When ZrSSe [Pmn21] (on the lattice of TiSSe) is calculated with r2SCAN+rVV10, the lowest optical phonon at the zone centre (negative if imaginary) is 24.86 cm⁻¹.
We ran EAM (force field) on Co4Ti3Fe [Im-3m] and found that its volume is 13.3 Å³/atom.
When orthorhombic Zr₂TaN₃ [Immm] is calculated with r2SCAN, the density of states within about 0.2 eV of the Fermi level is 0.342 states/eV per atom, the Drude plasma energy (mean over directions) is 8.643 eV and the resistivity times mean free path, ρλ (mean over directions) is 6.461 10⁻¹⁶ Ω m².
We ran PET-MAD-S 1.6 (machine-learned potential) on K2AgYI6 [R3] (remark: without LO-TO splitting) and found that its highest zone-center phonon frequency is 150 cm-1.
We ran r2SCAN on rhombohedral ordered MgS₀.₅Se₀.₅ [R-3m] (at p = 5 GPa) and found that its lowest optical phonon at the zone centre (negative if imaginary) is 159.0 cm⁻¹, its mean lattice thermal conductivity at 300 K is 9.431 W/(m K), its lattice thermal conductivity across the c axis at 300 K is 9.322 W/(m K), its lattice thermal conductivity along the c axis at 300 K is 9.648 W/(m K) and its mean lattice thermal conductivity at 300 K with a single isotope of each element is 9.883 W/(m K).
We ran PBEsol on hexagonal SrCuGe [P6₃/mmc] (under biaxial strain of +1.6% in the (11-20) plane) and found that its volume is 23.2 Å³/atom.
We ran HSE06 on rhombohedral ordered Mg₀.₅Cd₀.₅S [R3m] (under biaxial strain of -0.75% in the (0001) plane) and found that its theoretical smallest direct gap is 2.968 eV.
We ran PBEsol0+SOC on rhombohedral ordered Zn₀.₈Hg₀.₂Te [R3m] (in the Cd₄HgTe₅ lattice) and found that its theoretical band gap is 1.06 eV.